Calculated properties

## Ca₅MgGe₂O₂ (Imm2)
rev-vdW-DF2 results
remark: doubtful: it includes the strain energy of another functional's geometry
E_f: -1.6 eV atom⁻¹

## KZn₂AlO₄ (I-42m)
hybrid DFT (HSE06) results
E_f: -2.0 eV atom⁻¹